When an In atom (neighbours O at 2.03, 2.13, 2.15, 2.17 and 2.24 Å; nearest metal Ga at 3.17 Å; 4.13 Å from the defect) at an O vacancy (charge +1; the missing O was bonded to 1 In, 2 Ga and 1 Zn; nearest metals Ga at 1.9 Å, Zn at 2.0 Å, In at 2.3 Å, Ga at 2.5 Å and Ga at 3.1 Å) in amorphous In-Ga-Zn oxide (In:Ga:Zn = 1:2:1) is calculated with LAK on r2SCAN geometries (remark: not checked against measurements; a learned potential made the glass; the isotropic part lacks core polarization; this form is never the stable one in HSE06), the A$_{iso}$(¹¹⁵In) is 113 MHz, the principal value of A(¹¹⁵In) with the smallest magnitude is 111 MHz, the principal hyperfine parameter A$_{ii}$ of ¹¹⁵In (second largest in magnitude) is 112 MHz and the ¹¹⁵In HFCC (largest-magnitude principal component) is 117 MHz.
We ran r²SCAN on an In atom (neighbours O at 2.08, 2.11, 2.13, 2.21 and 2.22 Å; H at 2.08 Å; nearest metal Zn at 3.09 Å; 2.08 Å from the defect) at interstitial H (charge 0; as H on metal; nearest metals Zn at 1.9 Å, In at 2.1 Å, In at 2.4 Å, Zn at 2.8 Å and In at 3.3 Å) in In-Ga-Zn oxide (amorphous, 3:1:2 metal atomic ratio) (remark: a learned potential made the glass; the structure isn't a minimum in HSE06; this method's Ga and In couplings were 30 to 70% too small in two measured radicals; the isotropic part lacks core polarization; this form is never the stable one in HSE06) and found that its A$_{iso}$(¹¹⁵In) is -240 MHz, its principal value of A(¹¹⁵In) with the smallest magnitude is -227 MHz, its principal hyperfine parameter A$_{ii}$ of ¹¹⁵In (second largest in magnitude) is -244 MHz and its ¹¹⁵In HFCC (largest-magnitude principal component) is -249 MHz.
We ran LAK on r2SCAN geometries on an In atom (neighbours O at 2.01, 2.07, 2.14, 2.16 and 2.36 Å; nearest metal Ga at 3.29 Å; 4.99 Å from the defect) at an O vacancy (charge +1; the missing O was bonded to 1 In and 2 Ga; nearest metals Ga at 1.9 Å, In at 2.2 Å, Ga at 2.6 Å, Zn at 3.2 Å and Zn at 3.3 Å) in InGaZnO$_{4}$ in a low-density amorphous state at 4.75 g/cm³ (remark: not checked against measurements; a learned potential made the glass; the isotropic part lacks core polarization; this form is never the stable one in HSE06) and found that its A$_{iso}$(¹¹⁵In) is 144 MHz, its principal value of A(¹¹⁵In) with the smallest magnitude is 140 MHz, its principal hyperfine parameter A$_{ii}$ of ¹¹⁵In (second largest in magnitude) is 140 MHz and its ¹¹⁵In HFCC (largest-magnitude principal component) is 152 MHz.
We ran HSE06 on r2SCAN geometries on an In atom (neighbours O at 2.13, 2.14, 2.21 and 2.23 Å; nearest metal Zn at 3.04 Å; 2.05 Å from the defect) with the most spin in its sphere at an O vacancy (charge +1; the missing O was bonded to 2 In and 2 Zn; nearest metals Zn at 2.0 Å, In at 2.0 Å, In at 2.4 Å, Zn at 2.8 Å and In at 3.4 Å) in In-Ga-Zn oxide (amorphous, 2:1:3 metal atomic ratio) (remark: not checked against measurements; a learned potential made the glass; it may ionize in a larger cell; this method's Ga and In couplings were 30 to 70% too small in two measured radicals; the isotropic part lacks core polarization; this form is never the stable one in HSE06) and found that its A$_{iso}$(¹¹⁵In) is 4531 MHz, its principal value of A(¹¹⁵In) with the smallest magnitude is 4458 MHz, its principal hyperfine parameter A$_{ii}$ of ¹¹⁵In (second largest in magnitude) is 4461 MHz and its ¹¹⁵In HFCC (largest-magnitude principal component) is 4673 MHz.
When an In atom (neighbours O at 2.06, 2.10, 2.11, 2.17 and 2.30 Å; nearest metal Ga at 2.92 Å; 4.73 Å from the defect) at an O vacancy (charge +1; the missing O was bonded to 2 In and 1 Ga; nearest metals Ga at 1.9 Å, In at 2.1 Å, In at 2.4 Å, Ga at 3.0 Å and Ga at 3.4 Å) in amorphous In-Ga oxide (In:Ga = 1:2) is calculated with r²SCAN (remark: not checked against measurements; a learned potential made the glass; this method's Ga and In couplings were 30 to 70% too small in two measured radicals; the isotropic part lacks core polarization; this form is never the stable one in HSE06), the A$_{iso}$(¹¹⁵In) is 133 MHz, the principal value of A(¹¹⁵In) with the smallest magnitude is 129 MHz, the principal hyperfine parameter A$_{ii}$ of ¹¹⁵In (second largest in magnitude) is 129 MHz and the ¹¹⁵In HFCC (largest-magnitude principal component) is 142 MHz.
We ran HSE06 on r2SCAN geometries on an In atom (neighbours O at 2.07, 2.10, 2.20, 2.22 and 2.23 Å; H at 2.11 Å; nearest metal Zn at 2.96 Å; 2.07 Å from the defect) at an O vacancy holding two H (charge +1; as two H on metals; the missing O was bonded to 3 In; nearest metals In at 2.1 Å, In at 2.1 Å, In at 2.2 Å, Zn at 3.3 Å and Zn at 3.4 Å) in indium zinc oxide (amorphous, 5 In per 1 Zn) (remark: a learned potential made the glass; the structure isn't a minimum in HSE06; this method's Ga and In couplings were 30 to 70% too small in two measured radicals; the isotropic part lacks core polarization; this form is never the stable one in HSE06) and found that its A$_{iso}$(¹¹⁵In) is -41.2 MHz, its principal value of A(¹¹⁵In) with the smallest magnitude is -39.2 MHz, its principal hyperfine parameter A$_{ii}$ of ¹¹⁵In (second largest in magnitude) is -40.9 MHz and its ¹¹⁵In HFCC (largest-magnitude principal component) is -43.4 MHz.
We ran LAK on r2SCAN geometries on an In atom (neighbours O at 2.13, 2.17, 2.18, 2.18, 2.28 and 2.47 Å; nearest metal In at 3.09 Å; 4.49 Å from the defect) at an O vacancy (charge +1; the missing O was bonded to 2 In, 1 Ga and 1 Zn; nearest metals Ga at 1.8 Å, Zn at 1.9 Å, In at 2.7 Å, In at 2.7 Å and Zn at 3.3 Å) in amorphous In-Ga-Zn oxide (In:Ga:Zn = 2:1:2) (remark: not checked against measurements; a learned potential made the glass; the isotropic part lacks core polarization; this form is never the stable one in HSE06) and found that its A$_{iso}$(¹¹⁵In) is 55.5 MHz, its principal value of A(¹¹⁵In) with the smallest magnitude is 54.0 MHz, its principal hyperfine parameter A$_{ii}$ of ¹¹⁵In (second largest in magnitude) is 54.1 MHz and its ¹¹⁵In HFCC (largest-magnitude principal component) is 58.5 MHz.
When an In atom (neighbours O at 2.08, 2.13, 2.14, 2.25, 2.27 and 2.33 Å; nearest metal Ga at 3.18 Å; 4.26 Å from the defect) at an O vacancy holding one H (charge 0; as H on metal; the missing O was bonded to 1 In and 2 Ga; nearest metals In at 1.8 Å, Ga at 1.9 Å, Ga at 2.4 Å, Zn at 2.8 Å and In at 3.0 Å) in amorphous In-Ga-Zn oxide (In:Ga:Zn = 2:3:1) is calculated with LAK on r2SCAN geometries (remark: not checked against measurements; a learned potential made the glass; the isotropic part lacks core polarization; this form is never the stable one in HSE06), the A$_{iso}$(¹¹⁵In) is 58.5 MHz, the principal value of A(¹¹⁵In) with the smallest magnitude is 56.2 MHz, the principal hyperfine parameter A$_{ii}$ of ¹¹⁵In (second largest in magnitude) is 56.3 MHz and the ¹¹⁵In HFCC (largest-magnitude principal component) is 62.9 MHz.
We ran LAK on r2SCAN geometries on an In atom (neighbours O at 2.05, 2.06, 2.13, 2.24 and 2.55 Å; nearest metal In at 3.40 Å; 2.56 Å from the defect) at interstitial H (charge 0; as H on metal; nearest metals In at 2.2 Å, In at 2.6 Å, Ga at 2.6 Å, In at 2.7 Å and In at 3.0 Å) in amorphous In-Ga-Zn oxide (In:Ga:Zn = 4:1:1) (remark: a learned potential made the glass; the structure isn't a minimum in HSE06; the isotropic part lacks core polarization; this form is never the stable one in HSE06) and found that its A$_{iso}$(¹¹⁵In) is -87.7 MHz, its principal value of A(¹¹⁵In) with the smallest magnitude is -84.7 MHz, its principal hyperfine parameter A$_{ii}$ of ¹¹⁵In (second largest in magnitude) is -88.9 MHz and its ¹¹⁵In HFCC (largest-magnitude principal component) is -89.7 MHz.
We ran LAK on r2SCAN geometries on an In atom (neighbours O at 2.11, 2.18, 2.18, 2.22, 2.23 and 2.26 Å; nearest metal Ga at 3.06 Å; 4.13 Å from the defect) at interstitial H (charge 0; as H on metal; nearest metals Zn at 1.7 Å, Zn at 1.9 Å, Zn at 2.7 Å, In at 2.8 Å and Zn at 2.8 Å) in In-Ga-Zn oxide (amorphous, 1:3:2 metal atomic ratio) (remark: a learned potential made the glass; the isotropic part lacks core polarization; this form is never the stable one in HSE06) and found that its A$_{iso}$(¹¹⁵In) is -20.0 MHz, its principal value of A(¹¹⁵In) with the smallest magnitude is -18.7 MHz, its principal hyperfine parameter A$_{ii}$ of ¹¹⁵In (second largest in magnitude) is -20.5 MHz and its ¹¹⁵In HFCC (largest-magnitude principal component) is -20.7 MHz.
When an In atom (neighbours O at 2.08, 2.08, 2.13, 2.20 and 2.22 Å; nearest metal Ga at 3.18 Å; 4.36 Å from the defect) at an O vacancy (charge +1; the missing O was bonded to 3 In and 1 Ga; nearest metals Ga at 1.7 Å, In at 2.2 Å, In at 2.5 Å, In at 2.9 Å and In at 3.4 Å) in In-Ga-Zn oxide (amorphous, 3:1:1 metal atomic ratio) is calculated with LAK on r2SCAN geometries (remark: not checked against measurements; a learned potential made the glass; the isotropic part lacks core polarization; this form is never the stable one in HSE06), the A$_{iso}$(¹¹⁵In) is 36.9 MHz, the principal value of A(¹¹⁵In) with the smallest magnitude is 36.4 MHz, the principal hyperfine parameter A$_{ii}$ of ¹¹⁵In (second largest in magnitude) is 36.9 MHz and the ¹¹⁵In HFCC (largest-magnitude principal component) is 37.5 MHz.
When an In atom (neighbours O at 2.11, 2.15, 2.16 and 2.17 Å; nearest metal Zn at 3.00 Å; 1.97 Å from the defect) with the most spin in its sphere at an O vacancy (charge +1; the missing O was bonded to 2 In and 2 Zn; nearest metals In at 2.0 Å, Zn at 2.3 Å, Zn at 2.5 Å, In at 2.7 Å and Zn at 3.2 Å) in amorphous In-Zn oxide (In:Zn = 1:2) is calculated with HSE06 on r2SCAN geometries (remark: not checked against measurements; a learned potential made the glass; it may ionize in a larger cell; this method's Ga and In couplings were 30 to 70% too small in two measured radicals; the isotropic part lacks core polarization; this form is never the stable one in HSE06), the A$_{iso}$(¹¹⁵In) is 2159 MHz, the principal value of A(¹¹⁵In) with the smallest magnitude is 2084 MHz, the principal hyperfine parameter A$_{ii}$ of ¹¹⁵In (second largest in magnitude) is 2088 MHz and the ¹¹⁵In HFCC (largest-magnitude principal component) is 2307 MHz.
When an In atom (neighbours O at 2.04, 2.12, 2.18, 2.27 and 2.27 Å; nearest metal Ga at 3.03 Å; 2.42 Å from the defect) at an O vacancy (charge +1; the missing O was bonded to 2 In and 1 Ga; nearest metals Ga at 1.8 Å, In at 2.1 Å, In at 2.4 Å, In at 2.8 Å and Ga at 3.4 Å) in amorphous In-Ga-Zn oxide (In:Ga:Zn = 2:1:1) is calculated with HSE06 on r2SCAN geometries (remark: not checked against measurements; a learned potential made the glass; this method's Ga and In couplings were 30 to 70% too small in two measured radicals; the isotropic part lacks core polarization; this form is never the stable one in HSE06), the A$_{iso}$(¹¹⁵In) is 77.1 MHz, the principal value of A(¹¹⁵In) with the smallest magnitude is 72.7 MHz, the principal hyperfine parameter A$_{ii}$ of ¹¹⁵In (second largest in magnitude) is 73.8 MHz and the ¹¹⁵In HFCC (largest-magnitude principal component) is 84.9 MHz.
We ran LAK on r2SCAN geometries on an In atom (neighbours O at 2.08, 2.15, 2.18, 2.24, 2.27 and 2.28 Å; nearest metal Ga at 3.01 Å; 4.54 Å from the defect) at an O vacancy (charge +1; the missing O was bonded to 1 Ga and 3 Zn; nearest metals Zn at 2.1 Å, Zn at 2.2 Å, Zn at 2.5 Å, Ga at 2.5 Å and Ga at 3.1 Å) in In-Ga-Zn oxide (amorphous, 1:3:6 metal atomic ratio) (remark: not checked against measurements; a learned potential made the glass; the isotropic part lacks core polarization; this form is never the stable one in HSE06) and found that its A$_{iso}$(¹¹⁵In) is -14.4 MHz, its principal value of A(¹¹⁵In) with the smallest magnitude is -13.1 MHz, its principal hyperfine parameter A$_{ii}$ of ¹¹⁵In (second largest in magnitude) is -14.4 MHz and its ¹¹⁵In HFCC (largest-magnitude principal component) is -15.7 MHz.
We ran LAK on r2SCAN geometries on an In atom (neighbours O at 2.07, 2.09, 2.10 and 2.18 Å; nearest metal Zn at 3.00 Å; 2.02 Å from the defect) at an O vacancy (charge +1; the missing O was bonded to 1 In, 1 Ga and 1 Zn; nearest metals Ga at 1.6 Å, In at 2.0 Å, Zn at 2.4 Å, Zn at 3.2 Å and Zn at 3.3 Å) in In-Ga-Zn oxide (amorphous, 1:1:2 metal atomic ratio) (remark: not checked against measurements; a learned potential made the glass; the isotropic part lacks core polarization; this form is never the stable one in HSE06) and found that its A$_{iso}$(¹¹⁵In) is 570 MHz, its principal value of A(¹¹⁵In) with the smallest magnitude is 538 MHz, its principal hyperfine parameter A$_{ii}$ of ¹¹⁵In (second largest in magnitude) is 543 MHz and its ¹¹⁵In HFCC (largest-magnitude principal component) is 628 MHz.
We ran r²SCAN on an In atom (neighbours O at 2.07, 2.11, 2.12, 2.17 and 2.17 Å; nearest metal Zn at 2.95 Å; 3.2 Å from the defect) at interstitial H (charge 0; as H on metal; nearest metals Zn at 1.9 Å, Zn at 2.2 Å, Zn at 2.7 Å, Zn at 2.7 Å and Zn at 2.9 Å) in indium zinc oxide (amorphous, 1 In per 3 Zn) (remark: a learned potential made the glass; this method's Ga and In couplings were 30 to 70% too small in two measured radicals; the isotropic part lacks core polarization; this form is never the stable one in HSE06) and found that its A$_{iso}$(¹¹⁵In) is -29.5 MHz, its principal value of A(¹¹⁵In) with the smallest magnitude is -29.0 MHz, its principal hyperfine parameter A$_{ii}$ of ¹¹⁵In (second largest in magnitude) is -29.1 MHz and its ¹¹⁵In HFCC (largest-magnitude principal component) is -30.4 MHz.